DFT results

SnCr₂Ag₂S₆ in C2/m, #12, at a temperature of 300 K by DFT-r2SCAN → lattice thermal conductivity (a) 5.8 W/(m K), lattice thermal conductivity (b) 5.0 W/(m K), lattice thermal conductivity (c) 6.5 W/(m K)